Simulation summary

According to optB86b-vdW, MgAcSb2 (Pbcm) has a net magnetization of 0.0 Bohr magnetons per atom.
At the hybrid DFT (HSE06) level, Zn3Si2O7 (C222_1) (temperature: 300) shows a largest principal value of the lattice thermal conductivity tensor at room temperature (HSE06, phonon BTE) of 13.44 W/mK, an isotopically pure mean κ_L at room temperature (HSE06, BTE) of 12.36 W/mK, a four-phonon scattering fraction for heat-carrying phonons at room temperature (BTE, HSE06) of 7.3 %, a HSE06 BTE mean free path Λ_50 at 50% thermal conductivity accumulation at room temperature of 111.4 nm, an a-axis lattice thermal conductivity at room temperature (BTE, HSE06) of 12.07 W/mK and a κ_lat along the b axis at room temperature from the phonon Boltzmann equation in HSE06 of 10.60 W/mK.
At the PBEsol, with the gap widened to HSE06's level, AlGaTeSe (P6_3mc) (carriers: holes) shows an ε_∞ (scissor-corrected to the HSE06 gap) of 7.3 and a static permittivity ε_s (HSE06-corrected band gap) of 9.0.
According to hybrid DFT (HSE06), Ge2O3 (R-3c) has a cell volume per atom of 17 Å³ per atom.
According to DFT (r2SCAN), Ta2ZrMg5N8 (P-1) has a cell volume per atom of 11 Å³ per atom.
According to DFT (r2SCAN), Cu3ZnMnS5 (R3m) has a largest atom-resolved magnetic moment of 3.95 Bohr magnetons, a magnetization of 0.00 T, a magnitude of the spin polarisation P at the Fermi energy of 0.00 % and an E(lowest non-FM order) − E(FM) of -73 meV per magnetic atom.
According to hybrid DFT (HSE06), Cr2BiGdO6 (Pmc2_1) has a theoretical minimum direct energy gap of 4.26 eV and a theoretical band gap with SOC of 3.90 eV.
At the r2SCAN+D4 level, TeS (P3_221) shows a density of 4.53 g/cc and an energy above the lowest-energy combination of other phases of 50 meV/atom.
At the DFT (r2SCAN) level, defect chalcopyrite Ga2MnS4 shows a K_0 of 45 GPa.
According to r2SCAN+U, Ni2NaKO4 (P1) has an enthalpy of formation of -1.3 eV per atom.
According to r2SCAN, at 300 K with vibrations, LiNaN2 (Pnma) has an equilibrium volume at room temperature (r2SCAN + phonons) of 11.54 Å³ per atom.
According to DFT (r2SCAN), TiMg2B6 (P6/mmm) has a modulus of elasticity in shear of 155 GPa and a Young's modulus E of 361 GPa.
At the DFT (r2SCAN) level, BiLiS2 (Pnma) shows a net magnetization of 0.0 Bohr magnetons per atom.
According to r2SCAN+U, Cu2HgO2 (C2/m) has an enthalpy of formation of -0.5 eV per atom.
At the DFT (r2SCAN) level, WRbSbO6 (Ima2) (temperature: 300) shows a lattice thermal conductivity along the most conductive direction at room temperature (BTE, r2SCAN) of 2.43 W/mK, a direction-averaged phonon thermal conductivity of the isotopically pure crystal at room temperature from the Boltzmann transport equation with r2SCAN of 2.06 W/mK, a r2SCAN BTE 4ph share of heat-carrying phonon scattering at room temperature of 16.0 %, a phonon mean free path at 50% cumulative lattice thermal conductivity at room temperature (BTE, r2SCAN) of 3.5 nm, a κ_lat along the a axis at room temperature from the phonon Boltzmann equation in r2SCAN of 2.43 W/mK and a b-axis lattice thermal conductivity at room temperature from the Boltzmann transport equation with r2SCAN of 1.86 W/mK.
At the DFT (r2SCAN) level, Pt2Ga2O7 (P2/m) shows a density of 8.77 g/cc, an energy above the lowest-energy combination of other phases of 13 meV/atom and an E_coh of 4.63 eV per atom.